Simulation summary

AlGaSnI₆ [R3], +1% axial strain along [11̄00] at fixed cross-section; r2SCAN+D3(BJ); lowest zone-center optical phonon frequency (negative if imaginary) 22.35 cm⁻¹
AgNCO [Cmcm], +2% biaxial strain in the (100) plane; r2SCAN+D3(BJ); lowest zone-center optical phonon frequency (negative if imaginary) 27.58 cm⁻¹